Relaxed structures from a DFT study of these cases:
- Si on Ga's site with added H near the interface of amorphous SiO2 on β-Ga2O3(-201)
- Si on Ga's site near the interface of amorphous SiO2 on β-Ga2O3(-201)

They can include metastable forms and reference structures, such as a clean host or a free molecule. Learned potentials proposed many of the starting structures, and made any amorphous part.

A periodic cell (Ga59HO156Si34, charge +2), relaxed in r2SCAN:
250
Lattice="10.5862 0 0 0.3246 10.5813 0 0 0 27.0751" pbc="T T T"
Ga 4.11 6.817 0.295
Ga 8.009 0.582 0.363
Ga 10.28 2.878 0.619
Ga 1.775 4.75 0.678
O 9.793 1.099 0.848
O 3.524 5.154 0.867
O 5.832 7.157 0.905
O 8.068 9.385 0.898
O 8.993 6.528 1.057
O 2.075 0.33 1.23
O 1.43 3.028 1.15
Ga 6.392 8.825 1.28
O 10.779 8.874 1.269
O 6.968 1.622 1.426
O 3.05 7.983 1.388
O 4.129 2.373 1.485
O 6.313 4.467 1.469
O 5.154 10.096 1.523
O 9.101 3.833 1.596
O 0.862 5.945 1.717
Ga 4.572 4.081 2.214
Ga 0.164 0.072 2.271
Ga 5.334 1.202 2.325
Ga 7.462 3.224 2.299
Ga 6.6 6.099 2.33
Ga 9.051 8.441 2.26
Ga 2.487 2.085 2.411
Ga 1.489 7.535 2.417
Ga 3.533 9.599 2.393
Ga 9.717 5.439 2.526
O 7.213 7.986 2.974
O 0.804 1.502 3.342
O 1.72 9.299 3.332
O 9.541 10.036 3.272
O 3.002 3.658 3.433
O 5.098 5.666 3.404
O 10.062 7.271 3.418
O 3.501 0.73 3.46
O 5.803 2.863 3.46
O 7.98 5.304 3.453
O 6.363 0.108 3.66
O 8.53 2.279 3.698
O 4.526 8.544 3.693
O 10.714 4.383 3.785
O 2.311 6.542 3.824
Ga 8.046 0.588 4.155
Ga 10.24 2.67 4.194
Ga 1.856 4.81 4.225
Ga 4.05 6.867 4.241
Ga 6.2 9.036 4.222
Ga 1.559 9.398 5.205
Ga 3.428 0.923 5.288
Ga 5.619 3.053 5.253
Ga 7.808 5.188 5.277
Ga 9.97 7.287 5.266
O 5.097 1.4 5.908
O 7.289 3.544 5.915
O 9.473 5.641 5.944
O 1.036 7.766 5.906
O 3.216 9.838 5.871
O 0.079 0.009 6.03
O 6.611 6.383 6.01
O 8.767 8.487 5.992
O 7.902 0.681 6.06
O 2.278 2.119 6.103
O 10.104 2.792 6.094
O 4.468 4.221 6.099
O 1.703 4.901 6.117
O 3.874 7.014 6.108
O 6.036 9.147 6.068
Ga 7.232 7.902 7.029
Ga 9.419 10.014 7.01
Ga 6.118 0.328 7.104
Ga 0.717 1.533 7.072
Ga 8.327 2.428 7.069
Ga 2.916 3.649 7.103
Ga 10.534 4.516 7.105
Ga 5.083 5.765 7.052
Ga 2.115 6.645 7.08
Ga 4.25 8.789 7.084
O 9.511 1.186 8.097
O 3.314 5.399 8.132
O 5.493 7.531 8.065
O 2.725 8.172 8.138
O 7.626 9.619 8.088
O 4.879 10.321 8.131
O 6.807 1.834 8.186
O 1.116 3.294 8.172
O 8.972 3.919 8.23
O 0.577 6.044 8.179
O 8.252 6.822 8.28
O 10.404 8.946 8.297
O 1.7 0.48 8.351
O 3.925 2.615 8.408
O 6.102 4.745 8.357
Ga 9.952 7.249 8.765
Ga 1.532 9.367 8.835
Ga 3.393 0.929 8.941
Ga 5.63 3.05 8.902
Ga 7.795 5.156 8.876
Ga 9.348 1.323 9.921
Ga 5.31 7.618 9.863
Ga 7.468 9.728 9.923
Ga 0.951 3.403 10.024
Ga 3.16 5.486 9.966
O 9.15 10.232 10.45
O 4.846 5.953 10.544
O 7.092 7.925 10.473
O 0.399 1.763 10.615
O 2.622 3.864 10.643
O 9.714 7.212 10.687
O 4.276 8.825 10.723
O 1.317 9.372 10.69
O 5.993 0.237 10.807
O 3.148 1.105 10.777
O 5.739 3.218 10.772
O 7.725 5.406 10.812
O 2.059 6.751 10.765
O 10.356 4.565 10.968
O 8.315 2.291 11.267
Si 8.161 7.044 11.492
Ga 10.238 9.187 11.628
Ga 0.57 6.138 11.682
Ga 2.725 8.341 11.72
Ga 1.48 0.675 11.888
Ga 6.445 1.751 11.857
Ga 5.744 4.783 11.85
Ga 4.649 10.441 11.915
Ga 3.502 2.768 12.031
Ga 8.757 4.108 11.96
H 5.494 6.903 11.98
O 8.551 8.538 12.343
O 6.189 6.594 12.589
O 10.371 0.147 12.661
O 4.795 1.589 12.716
O 2.937 9.971 12.664
O 4.184 4.388 12.843
O 0.626 7.84 12.809
O 8.734 6.117 12.872
Ga 9.139 1.408 12.998
O 1.911 2.268 12.95
O 1.433 5.135 13.027
O 6.982 3.825 13.142
O 3.649 7.28 13.062
O 5.645 9.414 13.216
O 7.485 0.703 13.273
O 9.67 3.127 13.356
Ga 7.438 9.499 13.469
Ga 3.101 5.662 13.649
Ga 0.846 3.518 13.77
Ga 5.266 7.789 13.945
Si 8.348 6.658 14.443
Si 0.536 7.914 14.459
O 7.294 7.903 14.527
Si 6.968 3.921 14.828
O 0.854 9.41 14.924
O 1.609 6.864 15.043
O 9.72 7.293 15.006
O 7.784 5.312 15.151
O 7.628 2.572 15.44
O 9.258 0.463 15.544
O 5.477 4.04 15.472
O 0.704 4.202 15.454
O 4.761 7.222 15.546
O 3.107 5.174 15.622
Si 1.462 5.512 15.964
Si 0.48 10.492 16.077
O 1.142 1.195 16.255
Si 8.093 1.308 16.359
O 3.222 2.826 16.392
Si 4.161 4.13 16.407
O 6.859 0.38 16.856
Si 4.806 8.075 16.889
O 3.863 9.413 16.875
O 6.346 8.528 17.172
Si 2.094 2.062 17.283
O 0.906 5.973 17.37
O 0.486 9.617 17.417
O 8.907 1.79 17.65
O 4.448 4.631 17.913
Si 6.738 9.856 18.01
O 4.196 7.2 18.112
O 2.996 1.129 18.212
O 8.053 4.171 18.172
O 1.27 3.025 18.294
Si 3.78 10.187 18.319
O 9.108 6.452 18.702
Si 8.435 2.755 18.849
O 6.439 6.154 18.795
Si 10.728 6.315 18.772
O 5.346 10.213 18.817
Si 4.841 5.926 18.86
Si 0.965 9.27 18.936
O 7.983 9.578 19.007
Si 7.864 5.489 19.106
O 2.548 9.521 19.155
O 0.724 7.715 19.266
O 7.08 2.176 19.528
Si 0.612 3.491 19.724
O 0.526 5.106 19.749
O 9.706 2.866 19.832
O 10.52 10.157 19.823
Si 8.984 9.821 20.276
O 4.287 5.857 20.365
O 7.849 4.995 20.64
Si 6.922 1.569 21.041
O 1.417 3.081 21.035
O 8.067 0.452 21.136
O 5.454 0.931 21.247
O 9.109 8.56 21.284
O 3.304 10.306 21.725
Si 7.279 4.363 22.031
Si 4.372 5.586 21.984
O 7.321 2.748 22.059
Si 4.129 0.834 22.173
O 3.516 2.307 22.235
O 5.716 4.72 22.211
Si 2.31 3.351 22.359
O 3.003 4.81 22.384
O 0.889 8.799 22.521
Si 9.83 8.656 22.747
Si 2.163 9.789 22.822
O 4.51 6.894 22.932
O 8.267 4.924 23.165
O 1.178 0.587 23.32
O 9.276 9.999 23.485
O 9.332 7.344 23.556
O 4.598 0.484 23.678
O 1.41 3.109 23.711
O 3.069 9.201 24.022
Si 8.273 6.231 24.118
O 6.74 6.663 24.243
Si 0.889 1.731 24.396
Si 5.221 7.178 24.397
O 5.509 8.752 24.732
Si 4.407 9.901 24.654
O 9.898 1.599 24.75
Si 8.984 0.228 24.88
O 8.721 5.807 25.598
O 4.284 6.624 25.58
O 7.661 0.693 25.656
O 1.629 1.452 25.834
O 9.924 9.684 25.905
O 4.07 10.521 26.117
O 0.26 7.214 26.316
O 1.81 9.382 26.335
Si 2.247 0.189 26.661
O 10.718 4.62 26.71
Si 0.381 8.772 26.683
Si 9.796 6.033 26.751

A periodic cell (Ga59HO156Si34), relaxed in r2SCAN:
250
Lattice="10.5862 0 0 0.3246 10.5813 0 0 0 27.0751" pbc="T T T"
Ga 4.103 6.832 0.298
Ga 8 0.594 0.371
Ga 10.271 2.884 0.634
Ga 1.772 4.755 0.679
O 9.792 1.1 0.823
O 3.526 5.156 0.829
O 5.831 7.168 0.879
O 8.059 9.39 0.871
O 8.986 6.537 1.041
O 1.433 3.023 1.113
O 2.076 0.33 1.212
O 10.771 8.883 1.247
Ga 6.385 8.835 1.297
O 6.948 1.643 1.403
O 6.306 4.474 1.45
O 3.036 7.993 1.369
O 4.121 2.379 1.47
O 5.141 10.106 1.505
O 9.082 3.857 1.567
O 0.845 5.967 1.678
Ga 4.568 4.086 2.211
Ga 0.159 0.074 2.273
Ga 5.322 1.209 2.329
Ga 7.453 3.237 2.303
Ga 6.593 6.103 2.319
Ga 9.046 8.447 2.25
Ga 2.481 2.094 2.405
Ga 1.486 7.534 2.426
Ga 3.531 9.601 2.402
Ga 9.707 5.451 2.53
O 7.212 7.987 2.95
O 9.528 10.044 3.245
O 0.796 1.519 3.311
O 1.715 9.303 3.315
O 3.494 0.736 3.446
O 5.792 2.872 3.448
O 2.988 3.674 3.404
O 7.967 5.301 3.442
O 5.085 5.675 3.377
O 10.06 7.276 3.404
O 6.368 0.098 3.624
O 8.538 2.274 3.656
O 0.135 4.378 3.75
O 4.539 8.532 3.665
O 2.321 6.527 3.796
Ga 8.041 0.594 4.16
Ga 10.236 2.673 4.21
Ga 6.205 9.033 4.232
Ga 1.853 4.807 4.251
Ga 4.051 6.865 4.261
Ga 1.548 9.403 5.208
Ga 3.406 0.933 5.287
Ga 5.599 3.072 5.254
Ga 7.792 5.196 5.283
Ga 9.957 7.298 5.272
O 3.217 9.834 5.842
O 5.086 1.404 5.867
O 7.281 3.539 5.886
O 9.458 5.65 5.931
O 1.036 7.762 5.878
O 0.066 0.022 6.004
O 7.89 0.696 6.044
O 6.593 6.39 6.013
O 8.745 8.496 5.978
O 2.26 2.133 6.086
O 10.093 2.803 6.089
O 4.439 4.238 6.085
O 1.681 4.909 6.122
O 3.86 7.018 6.11
O 6.021 9.15 6.062
Ga 7.217 7.906 7.04
Ga 9.416 10.021 7.01
Ga 6.097 0.35 7.078
Ga 0.708 1.539 7.085
Ga 8.311 2.441 7.083
Ga 2.901 3.649 7.128
Ga 10.515 4.53 7.127
Ga 5.064 5.763 7.078
Ga 2.085 6.654 7.101
Ga 4.234 8.797 7.087
O 9.512 1.183 8.085
O 3.284 5.401 8.136
O 5.473 7.536 8.074
O 2.711 8.18 8.137
O 7.619 9.643 8.053
O 4.875 10.332 8.116
O 6.789 1.835 8.187
O 1.112 3.293 8.177
O 8.951 3.945 8.204
O 0.53 6.072 8.176
O 1.705 0.473 8.348
O 10.394 8.943 8.297
O 3.927 2.61 8.412
O 6.095 4.732 8.359
O 8.183 6.883 8.373
Ga 9.913 7.265 8.848
Ga 7.782 5.168 8.908
Ga 1.517 9.371 8.866
Ga 3.393 0.926 8.975
Ga 5.623 3.048 8.974
Ga 7.422 9.944 9.841
Ga 9.346 1.345 9.929
Ga 5.147 7.629 9.858
Ga 0.942 3.387 10.048
Ga 3.104 5.478 9.98
O 4.794 5.963 10.518
O 9.114 10.246 10.467
O 0.406 1.739 10.649
O 6.899 8.15 10.627
O 2.617 3.852 10.676
O 4.17 8.909 10.66
O 1.276 9.366 10.715
O 5.941 0.378 10.784
O 3.14 1.124 10.808
O 5.7 3.28 10.843
O 7.735 5.41 10.836
O 2.001 6.751 10.77
O 9.634 7.223 10.758
O 10.349 4.545 10.988
O 8.306 2.283 11.322
H 6.481 8.565 11.441
Ga 10.178 9.148 11.633
Ga 0.517 6.13 11.715
Si 8.065 6.945 11.709
Ga 2.685 8.353 11.724
Ga 5.742 4.937 11.843
Ga 1.467 0.673 11.94
Ga 4.625 10.482 11.917
Ga 6.421 1.83 11.957
Ga 8.774 4.078 12.01
Ga 3.523 2.798 12.067
O 8.528 8.492 12.425
O 6.489 6.58 12.546
O 10.351 0.104 12.694
O 2.943 9.969 12.703
O 4.771 1.581 12.796
O 0.638 7.834 12.848
O 4.226 4.427 12.892
Ga 9.13 1.392 12.977
O 1.933 2.266 12.999
O 8.89 6.046 12.972
O 3.678 7.257 12.975
O 5.791 9.289 12.961
O 1.427 5.133 13.06
O 6.985 3.785 13.206
O 7.474 0.711 13.365
O 9.686 3.095 13.419
Ga 3.096 5.683 13.634
Ga 7.508 9.501 13.619
Ga 5.377 7.646 13.698
Ga 0.853 3.512 13.802
Si 8.404 6.614 14.517
Si 0.567 7.887 14.486
O 7.362 7.87 14.616
Si 6.995 3.894 14.866
O 0.891 9.381 14.963
O 1.676 6.856 15.063
O 9.784 7.246 15.098
O 7.817 5.275 15.228
O 4.81 7.289 15.379
O 7.654 2.556 15.52
O 5.51 4 15.546
O 0.753 4.198 15.508
O 9.255 0.385 15.627
O 3.157 5.174 15.713
Si 1.518 5.509 15.993
Si 0.49 10.446 16.108
O 1.138 1.158 16.301
Si 8.098 1.269 16.391
O 3.241 2.784 16.435
Si 4.182 4.091 16.447
Si 4.835 8.052 16.764
O 6.841 0.361 16.883
O 3.89 9.394 16.851
O 6.36 8.493 17.159
Si 2.104 2.022 17.306
O 0.955 5.995 17.398
O 0.517 9.557 17.447
O 8.895 1.729 17.709
O 4.479 4.556 17.975
O 4.225 7.129 17.966
Si 6.74 9.811 18.006
O 2.988 1.068 18.241
O 8.084 4.159 18.167
O 1.281 2.984 18.325
Si 3.797 10.129 18.308
O 9.124 6.449 18.69
Si 4.856 5.917 18.816
O 6.457 6.146 18.796
Si 10.745 6.302 18.778
O 5.354 10.156 18.832
Si 8.43 2.743 18.859
Si 0.991 9.225 18.96
O 7.994 9.55 19.006
Si 7.884 5.482 19.089
O 2.584 9.438 19.159
O 0.724 7.686 19.338
O 7.055 2.215 19.545
Si 0.602 3.466 19.731
O 0.513 5.079 19.753
O 10.55 10.137 19.837
O 9.696 2.848 19.854
O 4.288 5.93 20.327
Si 9.001 9.822 20.262
O 7.883 4.99 20.627
Si 6.93 1.576 21.042
O 8.095 0.476 21.099
O 1.398 3.069 21.054
O 5.479 0.904 21.264
O 9.098 8.574 21.29
O 3.309 10.311 21.709
Si 4.379 5.613 21.935
Si 7.288 4.372 22.011
O 7.317 2.754 22.071
O 5.722 4.739 22.149
Si 4.131 0.838 22.159
O 3.541 2.323 22.178
Si 2.329 3.356 22.342
O 3.016 4.819 22.333
O 0.883 8.812 22.519
Si 9.821 8.677 22.75
Si 2.161 9.8 22.808
O 4.513 6.9 22.909
O 8.265 4.939 23.153
O 1.187 0.609 23.285
O 9.273 10.029 23.472
O 9.316 7.364 23.555
O 4.561 0.522 23.682
O 1.46 3.115 23.713
O 3.067 9.206 24.002
Si 8.27 6.238 24.121
O 6.73 6.652 24.238
Si 0.919 1.736 24.389
Si 5.219 7.192 24.377
O 5.527 8.773 24.649
Si 4.405 9.905 24.638
O 9.926 1.611 24.734
Si 8.999 0.249 24.879
O 7.679 0.722 25.648
O 8.726 5.808 25.59
O 4.275 6.674 25.564
O 1.674 1.435 25.803
O 9.936 9.687 25.873
O 4.083 10.486 26.112
O 0.248 7.223 26.286
O 1.809 9.38 26.309
Si 2.259 0.173 26.659
O 10.72 4.626 26.69
Si 0.38 8.776 26.674
Si 9.803 6.036 26.753

A periodic cell (Ga59HO156Si34, charge +2), relaxed in r2SCAN:
250
Lattice="10.5862 0 0 0.3246 10.5813 0 0 0 27.0751" pbc="T T T"
Ga 4.094 6.83 0.292
Ga 8 0.598 0.366
Ga 10.267 2.891 0.629
Ga 1.76 4.763 0.687
O 9.783 1.112 0.855
O 3.51 5.168 0.872
O 5.816 7.17 0.905
O 8.055 9.399 0.9
O 8.976 6.537 1.06
O 2.069 0.338 1.233
O 1.418 3.039 1.154
Ga 6.378 8.837 1.277
O 10.764 8.886 1.274
O 6.957 1.635 1.434
O 3.036 7.992 1.396
O 4.117 2.387 1.494
O 6.3 4.481 1.476
O 5.144 10.109 1.535
O 9.088 3.847 1.605
O 0.846 5.955 1.729
Ga 4.558 4.096 2.222
Ga 0.15 0.084 2.279
Ga 5.322 1.216 2.333
Ga 7.449 3.239 2.308
Ga 6.585 6.113 2.335
Ga 9.038 8.454 2.266
Ga 2.473 2.097 2.417
Ga 1.478 7.545 2.427
Ga 3.518 9.61 2.4
Ga 9.702 5.451 2.535
O 7.197 7.998 2.974
O 1.703 9.31 3.339
O 9.526 10.048 3.28
O 0.79 1.515 3.351
O 2.985 3.671 3.443
O 5.085 5.68 3.412
O 10.042 7.281 3.429
O 3.483 0.743 3.466
O 5.79 2.88 3.467
O 7.963 5.316 3.463
O 6.35 0.124 3.671
O 8.52 2.294 3.705
O 4.508 8.554 3.701
O 10.696 4.397 3.803
O 2.296 6.551 3.835
Ga 8.033 0.604 4.163
Ga 10.228 2.681 4.214
Ga 1.84 4.82 4.244
Ga 6.183 9.049 4.22
Ga 4.034 6.876 4.255
Ga 1.542 9.409 5.214
Ga 3.401 0.942 5.293
Ga 5.599 3.076 5.26
Ga 7.792 5.193 5.288
Ga 9.955 7.294 5.28
O 5.074 1.419 5.901
O 7.272 3.549 5.925
O 1.021 7.779 5.914
O 3.198 9.853 5.875
O 9.444 5.66 5.974
O 6.6 6.385 6.038
O 8.753 8.491 6.012
O 0.067 0.02 6.05
O 7.893 0.698 6.069
O 2.259 2.134 6.123
O 10.089 2.801 6.117
O 4.446 4.237 6.111
O 1.677 4.913 6.137
O 3.858 7.023 6.121
O 6.022 9.153 6.067
Ga 7.213 7.909 7.038
Ga 9.412 10.021 7.021
Ga 6.098 0.352 7.075
Ga 0.704 1.545 7.102
Ga 8.31 2.443 7.094
Ga 2.901 3.659 7.128
Ga 10.515 4.531 7.13
Ga 5.064 5.771 7.075
Ga 2.086 6.656 7.098
Ga 4.234 8.8 7.079
O 9.497 1.2 8.132
O 3.281 5.407 8.146
O 5.473 7.545 8.078
O 2.714 8.18 8.148
O 7.613 9.647 8.063
O 4.877 10.333 8.127
O 6.788 1.839 8.206
O 1.102 3.304 8.201
O 8.95 3.945 8.234
O 0.531 6.071 8.191
O 10.386 8.952 8.323
O 1.695 0.482 8.371
O 3.92 2.62 8.426
O 6.092 4.745 8.371
O 8.177 6.895 8.392
Ga 9.913 7.265 8.835
Ga 7.779 5.177 8.894
Ga 1.519 9.37 8.857
Ga 3.391 0.931 8.964
Ga 5.617 3.059 8.955
Ga 7.42 9.927 9.842
Ga 5.145 7.635 9.852
Ga 9.362 1.318 9.966
Ga 3.11 5.487 9.985
Ga 0.954 3.394 10.058
O 4.8 5.972 10.514
O 9.106 10.235 10.473
O 0.411 1.752 10.647
O 6.902 8.144 10.62
O 2.624 3.86 10.672
O 9.643 7.213 10.744
O 4.171 8.91 10.656
O 1.281 9.371 10.709
O 5.954 0.379 10.77
O 3.146 1.129 10.801
O 5.718 3.287 10.822
O 7.75 5.396 10.822
O 1.995 6.752 10.758
O 10.354 4.539 10.996
O 8.319 2.279 11.306
H 6.483 8.548 11.441
Ga 10.193 9.14 11.624
Ga 0.525 6.128 11.725
Si 8.082 6.932 11.692
Ga 2.688 8.349 11.725
Ga 5.748 4.941 11.829
Ga 1.478 0.677 11.929
Ga 6.442 1.836 11.923
Ga 4.631 10.487 11.905
Ga 8.775 4.068 12.011
Ga 3.534 2.809 12.065
O 8.546 8.483 12.405
O 6.51 6.574 12.534
O 10.355 0.112 12.666
O 2.95 9.973 12.69
O 4.795 1.591 12.768
O 0.653 7.835 12.829
O 4.233 4.436 12.87
O 8.916 6.033 12.946
O 5.799 9.28 12.928
O 1.941 2.27 12.977
O 1.454 5.125 13.037
O 3.69 7.246 12.952
Ga 9.147 1.374 13.069
O 7.017 3.777 13.163
O 7.482 0.685 13.328
O 9.705 3.085 13.398
Ga 7.509 9.486 13.582
Ga 3.11 5.691 13.668
Ga 5.383 7.643 13.688
Ga 0.873 3.516 13.797
Si 8.42 6.617 14.499
Si 0.586 7.894 14.477
O 7.386 7.888 14.586
Si 7 3.891 14.842
O 0.895 9.393 14.933
O 1.691 6.852 15.033
O 9.798 7.248 15.069
O 7.815 5.28 15.185
O 4.831 7.263 15.355
O 9.279 0.433 15.541
O 7.66 2.544 15.462
O 5.511 4.001 15.49
O 0.749 4.208 15.479
O 3.163 5.169 15.66
Si 1.523 5.51 15.984
Si 0.502 10.466 16.084
O 1.153 1.174 16.259
Si 8.109 1.271 16.365
O 3.239 2.796 16.387
Si 4.195 4.089 16.421
Si 4.852 8.036 16.748
O 6.875 0.328 16.829
O 3.904 9.375 16.81
O 6.38 8.478 17.12
Si 2.122 2.025 17.285
O 0.959 5.997 17.376
O 0.493 9.584 17.418
O 8.911 1.735 17.668
O 4.488 4.558 17.938
O 4.234 7.115 17.94
Si 6.761 9.793 17.981
O 8.075 4.144 18.148
O 3.028 1.068 18.184
O 1.302 2.979 18.305
Si 3.81 10.121 18.269
O 9.13 6.428 18.671
Si 8.438 2.731 18.844
Si 4.862 5.911 18.81
O 6.463 6.136 18.784
Si 10.749 6.297 18.769
O 5.369 10.141 18.788
Si 0.985 9.237 18.935
O 8.009 9.541 18.983
Si 7.888 5.465 19.081
O 2.58 9.454 19.109
O 0.725 7.693 19.296
O 7.07 2.179 19.518
Si 0.62 3.459 19.719
O 0.538 5.073 19.73
O 9.712 2.839 19.823
O 10.546 10.138 19.82
O 4.282 5.924 20.314
Si 9.001 9.811 20.258
O 7.893 4.97 20.615
Si 6.92 1.559 21.027
O 1.407 3.055 21.043
O 8.081 0.455 21.098
O 5.462 0.898 21.242
O 9.106 8.564 21.285
O 3.295 10.297 21.718
Si 4.373 5.607 21.929
O 7.307 2.744 22.048
Si 7.285 4.361 22
O 5.723 4.743 22.13
Si 4.128 0.821 22.16
O 3.534 2.303 22.204
Si 2.327 3.345 22.341
O 3.014 4.807 22.323
O 0.876 8.802 22.531
Si 9.815 8.666 22.752
Si 2.154 9.789 22.821
O 4.499 6.889 22.916
O 8.253 4.93 23.15
O 1.179 0.593 23.314
O 9.267 10.016 23.485
O 9.3 7.358 23.561
O 4.58 0.486 23.675
O 1.446 3.112 23.71
O 3.057 9.199 24.023
Si 8.252 6.229 24.115
O 6.714 6.638 24.251
Si 0.905 1.739 24.393
Si 5.201 7.174 24.385
Si 4.398 9.896 24.649
O 9.911 1.613 24.748
O 5.503 8.748 24.707
Si 8.987 0.248 24.88
O 8.711 5.805 25.593
O 4.257 6.639 25.574
O 7.667 0.721 25.657
O 1.642 1.451 25.831
O 9.92 9.701 25.906
O 4.07 10.504 26.12
O 0.239 7.225 26.321
O 1.802 9.383 26.343
Si 2.247 0.187 26.664
O 10.704 4.632 26.719
Si 0.368 8.783 26.688
Si 9.777 6.042 26.753
